r2SCAN on HSE06 geometries run on β-Si3N4, P dopant on a Si site (P(Si)), charge 0, spin 1/2, about C1 symmetry, nucleus: N with 1 P at 1.68 Å and 2 Si at 1.74 to 1.76 Å, 1.68 Å from the atom with the most spin (remark: this charge is never the stable one) finished: ¹⁴N nuclear quadrupole coupling constant = -2.79 MHz, local spin population from Voronoi analysis = 0.074 electrons